DFT results

alpha-quartz SiO2 (P3221), Al on Si's site next to F on O's site, charge +1, spin 1/2, about C1 symmetry, nucleus: Si with 4 O at 1.59 to 1.65 Å, 1.65 Å from the atom with the most spin by HSE06 hybrid DFT (remark: HSE06, which gave the structure, may spread the hole too far) => net spin on the atom (in its Voronoi cell) -0.011 electrons, net s spin on the atom (in its PAW sphere) -0.003 electrons, net p spin on the atom (in its PAW sphere) -0.007 electrons, net d spin on the atom (in its PAW sphere) -0.004 electrons